According to HSE06-D3(BJ)//r2SCAN+rVV10, the etch step (*Si)SiF3 + H2O(g) → *SiH + SiF3(OH)(g) (H2O breaking the last Si-Si back bond; once the site has reacted with 2 HF) on (2×1)-reconstructed Si(100) carrying one H on every dimer atom (1.18 nm² surface cell) (remark: not checked against measurements) has an E<sub>ads</sub> before reaction (negative = bound) of -0.22 eV, a net reaction energy including product desorption, relative to the separated reactants of -0.96 eV, a reaction energy to the adsorbed products, referenced to the separated reactants, excluding desorption of -1.36 eV and a product desorption energy of 0.40 eV. At the HSE06-D3(BJ)//r2SCAN+rVV10 level, the reaction O-SiMe3* + AlCl3 → O-AlCl2* + SiMe3Cl (inhibitor's displacement; following O-H* + SiMe3(NMe2) → O-SiMe3* + HNMe2; the grafted Si is bonded to one O of the surface) on α-cristobalite SiO2(101) with 4.9 single silanols per nm² (1.63 nm² cell) (remark: not checked against measurements) shows an E<sub>ads</sub> before reaction (negative = bound) of -1.72 eV and a best-site reaction energy including product desorption, from separated reactants to separated products (best of the sites found) of -0.90 eV. At the HSE06-D3(BJ)//r2SCAN+rVV10 level, the reaction Al(CH3)3(g) + H* → Al(CH3)2* + CH4(g) (exchange with a surface group; the molecule's C atom bonds to the surface group's H atom, and the rest of the molecule stays on the surface) at a surface P atom on In<sub>0.5</sub>Ga<sub>0.5</sub>P(001)-2×2:H (one hydrogen atom per dimer, 1.28 nm² surface cell) (remark: not checked against measurements; one random arrangement of the alloy) shows an E<sub>ads</sub> before reaction (negative = bound) of -1.34 eV, an overall reaction energy, from separated reactants to separated products of -1.10 eV, a reaction energy to the adsorbed product state, referenced to the separated reactants, before desorption of -1.39 eV and a desorption energy of the gaseous product of 0.29 eV. At the r2SCAN+rVV10 level, the reaction NH3(g) + C2H5* → NH2* + C2H6(g) (exchange with a surface group; the molecule's H atom bonds to the surface group's C atom, and the rest of the molecule stays on the surface) at a surface Ga atom on otherwise clean GaN(11-20) (a neighbouring N bears H, 1.14 nm² cell) (remark: not checked against measurements) shows an E<sub>ads</sub> before reaction (negative = bound) of -1.46 eV, an overall reaction energy, from separated reactants to separated products of -0.51 eV, a reaction energy to the adsorbed product state, referenced to the separated reactants, before desorption of -0.90 eV and a desorption energy of the gaseous product of 0.39 eV. According to HSE06-D3(BJ)//r2SCAN+rVV10, the etch step (*N)2SiF2 + FNO(g) → (*N)SiF3 + *N(NO) (FNO breaking the Si-N back bond; once the site has reacted with 1 HF; the site also has a dative bond to *NH2) on β-Si<sub>3</sub>N<sub>4</sub>(0001) surface with 6.0 NH<sub>2</sub> and 6.0 NH groups per nm² (1.50 nm² surface cell) (remark: not checked against measurements) has an E<sub>ads</sub> before reaction (negative = bound) of -0.33 eV and an energy of the product relative to the separated reactants of -0.73 eV. At the HSE06-D3(BJ)//r2SCAN+rVV10 level, the reaction MoO2Cl2 → MoO2Cl* + Cl* (dissociative adsorption) on clean InAs(110) (1.57 nm² surface cell) (remark: not checked against measurements) shows an E<sub>ads</sub> before reaction (negative = bound) of -1.61 eV and an E(product) − E(separated reactants) of -1.92 eV. According to r2SCAN+rVV10, the reaction PH3(g) → PH2* + H* (dissociative adsorption; PH2 goes to the Ga atom and H to the As atom) at a threefold atom at the trench's edge and the dimer atom that it bears (bare Ga and bare As) on clean GaAs(001)(2×4)-β2 (2.55 nm² surface cell) (remark: not checked against measurements) has an E<sub>ads</sub> before reaction (negative = bound) of -0.83 eV and an E(product) − E(separated reactants) of -0.77 eV. At the ωB97M-V//r2SCAN+rVV10 level, the reaction Mg(C5H5)2(g) + H* → MgC5H5* + C5H6(g) (exchange with a surface group; the molecule's C atom bonds to the surface group's H atom, and the rest of the molecule stays on the surface) at a surface N atom on H-terminated AlN(000-1) (H coverage of 3/4 monolayer, surface supercell of 1.00 nm²) (remark: not checked against measurements) shows an E<sub>ads</sub> before reaction (negative = bound) of -0.86 eV, an overall reaction energy, from separated reactants to separated products of -0.11 eV and a reaction energy to the adsorbed product state, referenced to the separated reactants, before desorption of 0.22 eV. According to rev-vdW-DF2//r2SCAN+rVV10, the reaction N-H* + MoO2Cl2 → N-MoO2Cl* + HCl (first ligand exchange) on TiN(111), with a full layer of NH in the places of the next N (0.93 nm² surface cell) (remark: not checked against measurements; the path was followed in a higher electronic state) has an E<sub>ads</sub> before reaction (negative = bound) of -0.90 eV. According to r2SCAN+rVV10, the etch step (*Ge)2GeF2 + HF(g) → (*Ge)GeF3 + *GeH (HF breaking the Ge-Ge back bond; once the site has reacted with 1 HF) on H/Ge(100)-(2×1) with H-Ge-Ge-H dimers (1.28 nm² surface cell) (remark: not checked against measurements) has an adsorption energy E<sub>ads</sub> before reaction (negative = exothermic) of -0.48 eV and an energy change on forming the product from the separated reactants of -0.13 eV. At the rev-vdW-DF2//r2SCAN+rVV10 level, the reaction O-H* + Hf(NMe2)4 → O-Hf(NMe2)3* + HNMe2 (first ligand exchange) on monoclinic HfO<sub>2</sub>(-111) ALD starting surface with 2.3 terminal hydroxyls and 2.3 bridging hydroxyls (OH) per nm² (1.31 nm² surface cell) (remark: not checked against measurements) shows an E<sub>ads</sub> before reaction (negative = bound) of -2.40 eV, an overall reaction energy, from separated reactants to separated products of -2.95 eV and a reaction energy to the adsorbed product state, referenced to the separated reactants, before desorption of -2.71 eV. According to r2SCAN+rVV10, the reaction BH3(g) + Cl* → BH2* + HCl(g) (exchange with a surface group; the two bonds swap partners) at a surface Ge atom next to Si on Si(001)-(2×1):Cl (2.36 nm² supercell) (remark: not checked against measurements) has an adsorption energy E<sub>ads</sub> of the reactant (negative = exothermic) of -0.32 eV, an energy of the separated products relative to the separated reactants of 0.38 eV, a ΔE<sub>rxn</sub> from separated reactants to products still adsorbed on the surface of -0.07 eV and a desorption energy of the gas-phase product of 0.45 eV. According to ωB97M-V//r2SCAN+rVV10, the ligand transfer F* + SiHCl(CH3)2 → Cl* + SiHF(CH3)2, which hands Cl to a top Zn atom (originally bonded to 5 F) on (110)-oriented ZnF<sub>2</sub> surface (1.65 nm² surface cell) (remark: not checked against measurements) has an E<sub>ads</sub> before reaction (negative = bound) of -1.04 eV, a net reaction energy including product desorption, relative to the separated reactants of -0.49 eV, a reaction energy to the adsorbed products, referenced to the separated reactants, excluding desorption of -1.04 eV, a product desorption energy of 0.55 eV and an energy of the separated products relative to the separated reactants, in the most stable surface configuration found of -0.67 eV. At the rev-vdW-DF2//r2SCAN+rVV10 level, the etch step SF6(g) → 3 F (each on 2 Ag) + SF3 (near the surface, with no covalent bond to it), where the SF3 is held as a cation (SF6 breaking its S-F bond) on bare silver (111) facet (1.15 nm² surface cell) (remark: not checked against measurements) shows an E<sub>ads</sub> before reaction (negative = bound) of -0.17 eV and an energy of the product relative to the separated reactants of -1.59 eV. At the RPBE//r2SCAN+rVV10 level, the etch step F2(g) → F (on 1 In and 1 O) + F (on 2 In) (F2 breaking its F-F bond) on adsorbate-free bixbyite In<sub>2</sub>O<sub>3</sub>(111) (1.78 nm² surface cell) (remark: not checked against measurements) shows an adsorption energy E<sub>ads</sub> before reaction (negative = exothermic) of -0.19 eV and an energy change on forming the product from the separated reactants of -2.19 eV. According to RPBE//r2SCAN+rVV10, the reaction O-H* + ZnEt2 → O-ZnEt* + C2H6 (first ligand exchange) on OH-covered a-InGaZnO<sub>4</sub> with 6.9 OH nm⁻² (1.16 nm² surface cell) (remark: not checked against measurements; one patch of a glass that a learned potential made) has an E<sub>ads</sub> before reaction (negative = bound) of 0.47 eV, an overall reaction energy, from separated reactants to separated products of -0.87 eV, a best-site reaction energy including product desorption, from separated reactants to separated products (best of the sites found) of -1.17 eV, a reaction energy to the adsorbed product state, referenced to the separated reactants, before desorption of -0.62 eV and a desorption energy of the gaseous product of -0.25 eV.